HCl-modified H-Si(111) (originally one H on each top Si, 3.5 HCl/nm² added), recoil ejection of H from the surface, T = 0 K, cell area A = 1.15 nm², outward recoil ⊥ surface, H bound to 1 surface Si, height −0.20 Å relative to the topmost atom by HSE06 on r²SCAN geometries (remark: the same calculation in r2SCAN missed its lab check on differences between elements' cohesive energies) → vertical dissociation energy for removing a neutral hydrogen atom at fixed geometry 3.81 eV
amorphous ternary oxide containing gallium and zinc in a mole ratio of 1 to 2, Zn atom (bonded to 4 O; to 5 O without the defect; 2.87 Å from the defect) at interstitial H (charge -1; as H on metal; nearest metals Zn at 1.6 Å, Zn at 1.7 Å, Zn at 2.9 Å, Zn at 3.1 Å and Ga at 3.2 Å) by DFT (r2SCAN) (remark: such values missed their lab check; a learned potential made the glass; usually not the lowest form at this charge) → C_Q (e²qQ/h) of ⁶⁷Zn 9.5 MHz, EFG asymmetry parameter η 0.86
ScAl (Pm-3m), freestanding 1.18-nm-thick (100)-oriented thin film, 7 atomic layers, Al-terminated on both sides, T = 300 K, transport along [011] by RPBE on rescaled r²SCAN geometries (remark: not checked against measurements) → width-normalised Sharvin conductance GSh/W 6.18 G₀/nm, G_ballistic/A 0.401 ×10¹⁵ S/m², ballistic conductance per area normalized to the bulk value 1.03, σ/σ_bulk (same constant τ) 1.09
(101)-oriented alpha-cristobalite SiO2 with 4.9 Q3 Si-OH surface sites per nm², band of the antisymmetric Si-Cl stretch of Cl bonded to Si (2 modes per cell) at the reacting site after the step O-SiMe3* + SiCl4 → O-SiCl3* + SiMe3Cl (earlier: SiMe3(NMe2) binds at O-H and loses NMe2 as HNMe2), 1.6 nm² surface cell by HSE06-D3(BJ) (remark: the product may have lower forms) → average bond length for the stretching mode 2.022 Å
interstitial H atom near the interface of a Si3N4 layer on Si(111), host a-Si3N4, depth from interface 1: 0.9 Å, bonded neighbors: 1 N at q = +1, 1 N at q = -1 by hybrid DFT (HSE06) (remark: one site in one model) → total spin moment in charge state +1 0.00 μ_B, nearest-neighbor distance of the H atom, to N, charge state +1 1.007 Å, intrinsic atomic orbital (IAO) partial charge of H in charge state +1 0.30 e
Hf–O bond cleavage by HF in the hafnium silicate cluster model Hf(OH)3-OSi(OH)3 in aqueous solution, 3 extra explicit H2O, [etchant] = 1 M, incoming ligand coordinates to the metal first by r²SCAN-D4/SMD//B3LYP-D4 (remark: this method missed its lab check; the change with temperature is unreliable; the metal has fewer neighbors than in many solids, so may react far more easily than its film; the metal may hold too few waters; ωB97M-V's barriers on metals are below measured ones; forms with a further bridge, which can be much lower, were left out) → lg(k/s⁻¹) per bond from Eyring theory at 80 °C and c(etchant) = 1 mol/L 4.8
gas-phase ion-pair formation e⁻ + Co(MeCp)H → CoH⁺ + MeCp⁻ + e⁻ by CCSD(T)//ωB97X-D3(BJ) (remark: not checked against measurements) → 0 K thermochemical threshold energy 9.87 eV
an O vacancy near the interface of amorphous La2O3 on amorphous SiO2, 2.2 Å into the amorphous La2O3 from interface 2, at a site bonded to 4 La by hybrid DFT (HSE06) (remark: one site in one model; the glass itself may hold the carrier; a nearby site is lower; a lower state of another sort isn't counted; not converged with the cell's size; a lower structure may be missing; this method missed its lab check; includes rebonding) → optical (vertical) transition level ε_opt(+1→+2) with respect to the valence band maximum of amorphous La2O3 2.27 eV, reorganisation energy released in charge state +2 after vertical charge transition from +1 1.53 eV, 1D configuration coordinate offset ΔQ, charge states +2/+1 14.8 amu^½ Å
amorphous La2O3, reaction La-O + H2 → La-H + H-O of one molecule with one La-O bond, at one 2.41 Å bond picked as typical, with the attacked La bonded to 7 O, and the leaving O to 3 La at angles of 104° and 122° to the bond by r²SCAN on r²SCAN+rVV10 geometries (remark: barely checked against measurements; a learned potential made the glass; other bonds change too; probably about 0.2 eV too low, to judge by coupled cluster on molecules; the search is unsure in glasses with a metal; the attacked bond doesn't fully break; the product is barely a minimum) → ETS − E(lowest state of the molecule beside the bond) 0.45 eV
amorphous ternary oxide containing indium and gallium in a mole ratio of 2 to 1, In atom (bonded to 6 O; 3.42 Å from the defect) at interstitial H (charge -1; as a hydroxyl; nearest metals In at 2.5 Å, Ga at 2.6 Å, In at 2.6 Å, In at 2.7 Å and In at 3.3 Å) by DFT (r2SCAN) (remark: such values missed their lab check, which had only other elements; a learned potential made the glass; metals trap two of the electrons, and in HSE06 such forms are almost never as stable as charge +1) → ¹¹⁵In C_Q -148 MHz, EFG asymmetry parameter η 0.85
gaseous Al(SiH3), name: (silyl)aluminium by G0W0@ωB97X-D3(BJ)//ωB97X-D3(BJ) (remark: not checked against measurements) → binding energy of occupied level 2, counted from the highest, with levels of like energy grouped 12.0 eV, binding energy of occupied level 3, counted from the highest, with levels of like energy grouped 12.1 eV, binding energy of occupied level 4, counted from the highest, with levels of like energy grouped 17.3 eV
amorphous indium gallium zinc oxide with an atomic ratio of In:Ga:Zn = 2:1:2, O atom (bonded to 1 In, 2 Ga and 1 Zn; to 1 In, 1 Ga and 1 Zn without the defect; 3.19 Å from the defect) at an O vacancy with one H 2.9 Å away (charge -1; as H on metal; the missing O was bonded to 2 Ga and 1 Zn; the metals nearest to the vacant site are In at 2.1 Å, In at 2.1 Å, Zn at 2.2 Å, Zn at 3.3 Å and Ga at 3.4 Å) by HSE06 on r²SCAN geometries (remark: such values missed their lab check; a learned potential made the glass; it may ionize in a larger cell; metals trap two of the electrons, and in HSE06 such forms are almost never as stable as charge +1; includes a lasting rearrangement of the glass) → C_Q(¹⁷O) 4.85 MHz
substrate-free 1L-InSe with one adsorbed Cr atom by hybrid DFT (HSE06) (remark: such sites, shapes and spins missed their lab check) → total spin magnetization for charge state +2 4 μ_B, nearest-neighbour Cr–Se distance in charge state +2 2.48 Å, vertical height of Cr above the outermost atomic layer of the monolayer, charge state +2 1.08 Å, Bader charge of Cr for the defect in charge state +2 1.14 e, total spin magnetization for charge state +1 5 μ_B, nearest-neighbour Cr–Se distance in charge state +1 2.66 Å
4H-SiC (P63mc), complex of substitutional As on the Si site and substitutional vanadium on the Si site, hk configuration on Si sites, total magnetic moment 1 μ_B for q = +1 and 2 μ_B for q = 0 by hybrid DFT (HSE06) (remark: such barriers missed their lab check, and real ones can be far lower) → classical electron capture barrier at charge +1 from the configuration coordinate diagram 1.15 eV, ΔEb for e⁻ capture (Marcus), initial charge state +1 1.02 eV, Marcus-theory energy barrier to hole capture, initial charge 0 0.89 eV
wurtzite AlN, complex of substitutional Si on the Al site and substitutional Zn on the Al site, charge +1, spin 1/2, about C1 symmetry, nucleus: Al with 4 N at 1.87 to 1.91 Å, 1.91 Å from the atom with the most spin by hybrid DFT (HSE06) (remark: the isotropic part lacks core polarization) → smallest-magnitude principal component of A(²⁷Al) -21.3 MHz, aluminum-27 A-tensor principal value ranked second by magnitude -23.6 MHz, largest-magnitude principal component of A(²⁷Al) -24.2 MHz
alpha-Al2O3 (R-3c), Hf on Al's site next to interstitial O, charge +2, spin 1/2, about C1 symmetry, nucleus: O with 4 Al at 1.89 to 1.95 Å, 2.27 Å from the atom with the most spin by r²SCAN on HSE06 geometries (remark: in a test radical the isotropic part was over 25% off the all-electron value) → isotropic hyperfine interaction with the oxygen-17 nucleus -9.75 MHz, anisotropic part b of the ¹⁷O hyperfine interaction (A∥ = a_iso + 2b) -9.56 MHz
Zr_Si near the o-Hf0.5Zr0.5O2(100)/a-SiO2 interface, within a-SiO2, 2.0 Å beyond interface 1, first shell of 4 O by hybrid DFT (HSE06) (remark: one site in one model; shallow levels aren't counted) → stable charge across the gap of orthorhombic Hf0.5Zr0.5O2 0.00 e
3rd TS of Si-O scission in SiO2 wet etching (etchant H3PO4, water solvent, cluster model Si(OSiH3)F2-OSiH3), 4 further explicit waters, etchant at 1 mol/L, associative path; at this point: Si-O breaks by ωB97M-V/SMD//B3LYP-D4 → Si-O Wiberg bond order (bond to the leaving group) 0.19, IAO-derived charge of the silicon center 2.02 e, IAO-derived partial atomic charge on the O being displaced -0.87 e
amorphous ternary oxide containing gallium and zinc in a mole ratio of 2 to 1, Ga atom (with a share of the trapped electrons; neighbours O at 1.87, 1.92 and 1.98 Å; nearest metal Ga at 2.45 Å; 1.82 Å from the defect) at an O vacancy holding one H (charge -1; as H on metal; the missing O was bonded to 3 Ga; nearest metals Ga at 1.7 Å, Ga at 1.8 Å, Ga at 2.2 Å, Zn at 2.9 Å and Ga at 3.1 Å) by r²SCAN ΔSCF (remark: not checked against measurements; a learned potential made the glass; metals trap two of the electrons; without the cell's charged background, about 0.2 eV higher per unit of positive charge) → Ga 2p core-level binding energy shift relative to the Ga average in the defect-free film -0.19 eV
amorphous ternary oxide containing indium and gallium in a mole ratio of 1 to 2, O atom (neighbours In at 2.06 Å (which has 5 O), Ga at 2.06 Å (5 O), Ga at 2.07 Å (5 O), In at 2.23 Å (6 O)), undefected host, quenched structure no. 5, broadening width 1 eV, energies corrected to reproduce the experimental peak in ZnO by r²SCAN with half a core hole (remark: such values missed their lab check; a learned potential made the glass) → O K-edge absorption threshold (taken at a cross-section of 0.25 Mb) 531.91 eV, E_centroid (O K-edge XAS, 528–548 eV) 538.79 eV, photon energy of the 1st of 2 absorption maxima at the oxygen K edge 533.8 eV, O K-edge NEXAFS peak energy (2nd peak out of 2) 541.2 eV
otherwise adsorbate-free GaAs(110) surface, reaction PHC(CH3)3* → PH* + H* + CH2C(CH3)2(g) (β-hydride elimination; the group's β H atom goes to a surface As atom that is three or more bonds from its site) at two bonded surface atoms (Ga-PHC(CH3)3 and As-H), 1.35 nm² supercell by transition-state theory on ωB97M-V//r²SCAN+rVV10 (remark: not checked against measurements; a higher saddle may lie on the way) → log10(k/s⁻¹) at 400 °C -7.0, log10(k/s⁻¹) at 550 °C -3.3, log10(k/s⁻¹) at 700 °C -0.6
wurtzite GaN (P63mc), complex of substitutional Al on the Ga site and substitutional Ca on the Ga site, charge 0, spin 1/2, about C1 symmetry, nucleus: Ga with 4 N at 1.93 to 1.96 Å, 1.96 Å from the atom with the most spin by PBEsol on HSE06 geometries → ⁶⁹Ga quadrupole coupling constant 13.6 MHz, Voronoi spin population of the atom -0.002 electrons
reaction AlH(CH3)2* → AlH(CH3)* + CH3* on Al/Ni-terminated NiAl(110) precovered with 2.4 dmap per nm², 1.64 nm² cell, dmap: 1-dimethylamino-2-propoxide by optB88-vdW//rev-vdW-DF2 (remark: the same calculation in rev-vdW-DF2 missed its lab check on clean surfaces' barriers; the layer has a lower arrangement that the search missed; it binds differently on the clean surface; the clean surface's cell may differ in width) → ΔETS relative to the clean surface (gas-phase reference for both) 0.34 eV
the reaction CH2NCH* → CH2* + HCN* on Al-terminated Ni2Al3(10-11) by rev-vdW-DF2 (remark: this method missed its lab check) → activation energy from the adsorbed reactant 1.01 eV
amorphous In-Ga oxide (In:Ga = 1:5), 13 non-hydroxyl O atoms (those within 4 Å of the defect) at interstitial H (charge +1; as a hydroxyl; nearest metals Ga at 2.4 Å, Ga at 2.5 Å, Ga at 2.7 Å, Ga at 2.7 Å and In at 3.5 Å) by DFT (r2SCAN) (remark: not checked against measurements; a learned potential made the glass; includes a lasting rearrangement of the glass; without the cell's charged background, about 0.2 eV higher per unit of positive charge) → mean initial-state O 1s core-level shift (CLS) in binding energy vs. the same atoms without the defect -0.02 eV
In cluster with 2 atoms on θ-TaN(0001), the next N sites being fully occupied by NH, lowest total energy among the structures sampled, no cluster-surface reaction by r²SCAN+rVV10 (remark: this method missed its lab check; the program warned about an electronic state; the slab's magnetism may be an artefact; an idealized termination) → energy per atom to break the cluster up completely into isolated adatoms on the surface -0.15 eV, E_(N−1) + E1 − EN (adsorbed clusters and isolated adatom) -0.30 eV, per-atom atomisation energy of the adsorbed cluster into gas-phase atoms, leaving the clean slab 1.99 eV
an interstitial N2 molecule in amorphous In-Ga-Zn oxide (In:Ga:Zn = 3:1:2), mean over sites beside voids by HISS (remark: a learned potential made the glass; not checked against measurements; a lower hop is often missed; one hop doesn't show how mobile it is) → lowest activation barrier ΔE‡ for single-step N2 migration (charge 0) 1.64 eV
gas-phase dissociation Cr(CO)4(NMe3) → Cr(CO)3(NMe3) + CO by PBE0-D3(BJ)//ωB97X-D3(BJ) (remark: not checked against measurements) → 0 K bond dissociation energy 1.52 eV
amorphous InGaZnO4 (cooled at 3 K/ps), In atom (bonded to 5 O; 3.79 Å from the defect) at interstitial H (charge -1; as H on metal; nearest metals Zn at 1.6 Å, Ga at 1.7 Å, Zn at 3.0 Å, Ga at 3.2 Å and In at 3.3 Å) by HSE06 on r²SCAN geometries (remark: such values missed their lab check, which had only other elements; a learned potential made the glass; usually not the lowest form at this charge) → ¹¹⁵In C_Q 199 MHz
C in place of Si close to the boundary between the SiO2 film and the 4H-SiC(1-100) substrate, 2.7 Å into the amorphous SiO2 from interface 1, at a site bonded to 4 O, Fermi level at the VBM of 4H-SiC, against graphite and Si by DFT (r2SCAN) (remark: one site in one model; not checked against measurements) → formation energy of the 0 charge state 7.25 eV, formation energy of the -2 charge state 13.01 eV
cubic Y2O3 (Ia-3), complex of substitutional N on the O site and substitutional Si on the Y site, charge +3, C1 symmetry, local vibrational mode: the 5th highest of 5, shared by the defect's Si and N by DFT (r2SCAN) (remark: its lab check passed, but had no case like this) → harmonic wavenumber 748 1/cm, ν̃_harm (¹⁴N → ¹⁵N at the defect's N) 732 1/cm, harmonic wavenumber for ²⁸Si → ³⁰Si isotopic substitution at the Si atom of the defect 744 1/cm
elementary step CHCHCH* → C2H2* + CH* over Al/Cu-terminated η2-CuAl(001) with lattice axes ordered b < c < a by rev-vdW-DF2 (remark: not checked against measurements) → ΔrE for separately adsorbed species 0.63 eV